Simulation summary

SrRu2SiBi2 (P-1) / r²SCAN / mass density 8.10 g cm⁻³ / formation energy with respect to competing phases 95 meV/atom / cohesion energy 4.42 eV/atom / Fermi-level density of states 0.46 per eV per atom
triclinic RuY3GdI5 (P1) / r²SCAN / mass density 5.48 g cm⁻³ / formation energy with respect to competing phases 27 meV/atom / cohesion energy 4.14 eV/atom
rhombohedral MnLaSrBaSiHF4 (R3m) / r²SCAN / mass density 4.69 g cm⁻³ / formation energy with respect to competing phases 125 meV/atom / cohesion energy 4.84 eV/atom
hexagonal Ni2GeTe5 (P6_3/mmc) / r2SCAN+rVV10 / mass density 7.22 g cm⁻³ / formation energy with respect to competing phases 93 meV/atom / cohesion energy 3.41 eV/atom / Fermi-level density of states 0.51 per eV per atom
triclinic RuW2Si3 (P1) / r²SCAN / mass density 11.01 g cm⁻³ / formation energy with respect to competing phases 80 meV/atom / cohesion energy 6.34 eV/atom / Fermi-level density of states 0.26 per eV per atom
tetragonal Sc2YNdO6 (P4_2/nmc) / r²SCAN / mass density 5.48 g cm⁻³ / formation energy with respect to competing phases 57 meV/atom
tetragonal WBaS4 (I4_1/a) / r2SCAN+rVV10 / mass density 4.42 g cm⁻³ / formation energy with respect to competing phases 102 meV/atom / cohesion energy 5.03 eV/atom
orthorhombic CrNdS3 (Pnma) / r²SCAN / mass density 5.06 g cm⁻³ / formation energy with respect to competing phases -13 meV/atom
W3Ru3Cd (Pm) / r²SCAN / mass density 14.63 g cm⁻³ / formation energy with respect to competing phases 88 meV/atom / cohesion energy 6.21 eV/atom / Fermi-level density of states 0.58 per eV per atom
monoclinic WP2Se7 (C2) / r2SCAN+rVV10 / mass density 4.84 g cm⁻³ / formation energy with respect to competing phases 52 meV/atom / cohesion energy 3.61 eV/atom
orthorhombic SnGd2O5 (Pnma) / r2SCAN+rVV10 / mass density 7.33 g cm⁻³ / formation energy with respect to competing phases 85 meV/atom / cohesion energy 6.36 eV/atom
orthorhombic TiZr2O6 (P2_12_12_1) / r²SCAN / mass density 5.28 g cm⁻³ / formation energy with respect to competing phases 58 meV/atom / cohesion energy 7.22 eV/atom
tetragonal GaFeN2 (I-42d) / r²SCAN / mass density 5.63 g cm⁻³ / formation energy with respect to competing phases 61 meV/atom / cohesion energy 4.61 eV/atom
monoclinic RuNdSi2 (P2_1/m) / r²SCAN / mass density 6.77 g cm⁻³ / formation energy with respect to competing phases -32 meV/atom / Fermi-level density of states 0.39 per eV per atom
orthorhombic Bi2Ag2SrBa (Pnnm) / r2SCAN+rVV10 / mass density 7.61 g cm⁻³ / formation energy with respect to competing phases 10 meV/atom / cohesion energy 3.33 eV/atom / Fermi-level density of states 0.00 per eV per atom
rhombohedral MnCoBi2O6 (R3) / r2SCAN+U / mass density 8.65 g cm⁻³ / formation energy with respect to competing phases 28 meV/atom
rhombohedral Cu3YO3 (R-3c) / r²SCAN / mass density 6.01 g cm⁻³ / formation energy with respect to competing phases 112 meV/atom / cohesion energy 5.08 eV/atom
tetragonal CrCaO3 (P4/mbm) / r2SCAN+U / mass density 4.43 g cm⁻³ / formation energy with respect to competing phases 67 meV/atom
ZnSc2GeO6 (P-1) / r2SCAN+U / mass density 4.84 g cm⁻³
ErZrSbO5 (C2/c) / r2SCAN+rVV10 / mass density 7.12 g cm⁻³ / formation energy with respect to competing phases 41 meV/atom
tetragonal OsIr2O6 (P4_2/mnm) / GGA-PBEsol / mass density 11.76 g cm⁻³ / formation energy with respect to competing phases -9 meV/atom / Fermi-level density of states 0.33 per eV per atom
tetragonal Ca3Fe2C2H (I-4m2) / r²SCAN / mass density 3.10 g cm⁻³ / formation energy with respect to competing phases 222 meV/atom / cohesion energy 4.16 eV/atom
monoclinic TiRhCu2O6 (P2_1) / r²SCAN / mass density 6.08 g cm⁻³ / formation energy with respect to competing phases 59 meV/atom / Fermi-level density of states 0.10 per eV per atom
cubic Mn3GeB (Pm-3m) / r²SCAN / mass density 5.98 g cm⁻³ / cohesion energy 4.03 eV/atom / Fermi-level density of states 0.469 per eV per atom